With r²SCAN, we obtain for the S-doped (20-21)[1-210] symmetric tilt GB in hcp Ru (solute on the Ru site 1.3 Å away from the interface plane, boundary area of 0.72 nm² per solute atom) (remark: this method missed its lab check) a segregation energy relative to a substitutional site in bulk Ru (negative = favorable segregation) of -0.86 eV.